Calculated properties

the dissociation of W(N(CH3)2)2* into W(N(CH3)2)* and N(CH3)2* on W(110) was studied in harmonic transition-state theory on optB88-vdW//rev-vdW-DF2 (remark: the same calculation in rev-vdW-DF2 missed its lab check on barriers), where its log10 of the rate constant of the forward reaction in s⁻¹ at 200 °C equals -0.2, its log10 of the rate constant of the forward reaction in s⁻¹ at 300 °C equals 2.2, its log10 of the rate constant of the forward reaction in s⁻¹ at 400 °C equals 3.8 and its 300 °C reverse rate constant per site at unit coverages, log10(k/s⁻¹) equals 9.1. Cl atom loss from gaseous LaCl2 to form LaCl was studied in ωB97M-V//ωB97X-D3(BJ) (remark: not checked against measurements; a ground state's spin is unsure; spin-contaminated), where its bond dissociation energy D_0 equals 5.18 eV.